First-principles data

Task: estimate the HSE06 (partly with r2SCAN force constants) + T-matrix result for a Nᵢ center in β-SiC (zero net charge, N↑ − N↓ = 1) (remark: not checked against measurements; leaves out scattering by the defect's spin or reorientation; from a small supercell, whose images affect the defect strongly).
Answer: lowest resonant phonon-scattering frequency (sharp or broad, from the scattering phase shifts) 4.7 THz

Q: What does HSE06 on r2SCAN+rVV10 geometries give for Zn/Zr co-substituted wurtzite AlN with cation-site fractions of 8.33% Zn and 8.33% Zr ((0001) film with εxx = εyy = 0% in the film plane, one Al₄₀Zn₄Zr₄N₄₈ SQS supercell, all dipoles reversed together via the layered hexagonal structure)?
A: The calculated band gap (at the transition state) is 2.92 eV.